1. AuInBi in No. 186: HSE near-Fermi-level density of states (DOS, window half-width ≈ 0.2 eV) 0.397 states/eV per atom
2. V2Ru, (0001) film, about 13 Å thick ({111} on the underlying cubic axes), with Ta for the outermost V: GGA-PBEsol near-Fermi-level density of states (DOS, window half-width ≈ 0.2 eV) 0.804 states/eV per atom
3. Ni3Si in No. 139, (100) slab, 7.0 Å film: TASK near-Fermi-level density of states (DOS, window half-width ≈ 0.2 eV) 0.927 states/eV per atom
4. ZrAuCu in No. 107, (100) slab, 5.1 Å film: r²SCAN+SOC near-Fermi-level density of states (DOS, window half-width ≈ 0.2 eV) 0.672 states/eV per atom